Calculated properties

Task: estimate the DFT-r2SCAN result for In3Sc2Y [P4/mmm, no. 123].
Answer: states at the Fermi level 0.41 per eV per atom

Task: estimate the DFT-r2SCAN result for Hf2CoIn [C2/m].
Answer: states at the Fermi level 0.76 per eV per atom

Task: estimate the DFT-r2SCAN result for SnSc8S4 [I4/m, no. 87].
Answer: states at the Fermi level 0.42 per eV per atom

Q: What does DFT-r2SCAN give for In7Sc3 [C2/m, no. 12]?
A: The states at the Fermi level is 0.51 per eV per atom.

Task: estimate the r²SCAN+U+rVV10 result for Mn2KCs3Br9 [P-3m1, no. 164].
Answer: states at the Fermi level 0.17 per eV per atom

Q: What does DFT-r2SCAN give for Au6InSb [P4/mmm]?
A: The states at the Fermi level is 0.33 per eV per atom.

Q: What does DFT-r2SCAN give for Sn6Mn6Er [P6/mmm, no. 191]?
A: The states at the Fermi level is 0.52 per eV per atom.

Task: estimate the DFT-r2SCAN result for PtNb4C2 [Cmcm, no. 63].
Answer: states at the Fermi level 0.43 per eV per atom

Q: What does DFT-r2SCAN give for Zn2Rh3Sc [P-3m1, no. 164]?
A: The states at the Fermi level is 0.45 per eV per atom.

Q: What does DFT-r2SCAN give for BaSrGa [C2/m]?
A: The states at the Fermi level is 0.70 per eV per atom.

Q: What does DFT-r2SCAN give for In3Ag [P4/mmm, no. 123]?
A: The states at the Fermi level is 0.36 per eV per atom.

Q: What does DFT-r2SCAN give for SnPdSr2 [Amm2, no. 38]?
A: The states at the Fermi level is 0.60 per eV per atom.

Q: What does DFT-r2SCAN give for Au3Pd [Pmmn, no. 59]?
A: The states at the Fermi level is 0.28 per eV per atom.

Task: estimate the r²SCAN+rVV10 result for BaAsSe3 [Pna21, no. 33].
Answer: states at the Fermi level 0.23 per eV per atom

Q: What does DFT-r2SCAN give for Cu5MgLa [Pnma, no. 62]?
A: The states at the Fermi level is 0.41 per eV per atom.

Task: estimate the DFT-r2SCAN result for SrPt2Ga4 [Pnma].
Answer: states at the Fermi level 0.37 per eV per atom

Task: estimate the DFT-r2SCAN result for La2Pd3PtAl4 [P-4m2].
Answer: states at the Fermi level 0.73 per eV per atom

Task: estimate the DFT-r2SCAN result for Bi4Ti2Hf3 [C2/m, no. 12].
Answer: states at the Fermi level 0.61 per eV per atom

Task: estimate the r²SCAN+rVV10 result for Pt2OsLa6Cl3 [C2/m, no. 12].
Answer: states at the Fermi level 0.64 per eV per atom

Q: What does DFT-r2SCAN give for ZnTi4SiN2 [P-6m2, no. 187]?
A: The states at the Fermi level is 0.53 per eV per atom.

Task: estimate the DFT-r2SCAN result for Ag5Pd6Nb [Cmmm, no. 65].
Answer: states at the Fermi level 0.31 per eV per atom

Q: What does DFT-r2SCAN give for Y5Ga2Si2 [Cmce]?
A: The states at the Fermi level is 0.84 per eV per atom.

Q: What does DFT-r2SCAN give for Ni9Sr2Ge [Cmmm, no. 65]?
A: The states at the Fermi level is 0.73 per eV per atom.

Q: What does DFT-r2SCAN give for ordered Ag3In0.8Al0.2 [P4/mmm, no. 123]?
A: The states at the Fermi level is 0.26 per eV per atom.